With r²SCAN+rVV10, we obtain for BiIn2Se4 (space group No. 87) an E_f of -0.51 eV atom⁻¹.
Calculations on Hf3AsN (space group No. 63) with r²SCAN yield a D(EF) with spin-orbit interaction of 0.27 per eV per atom.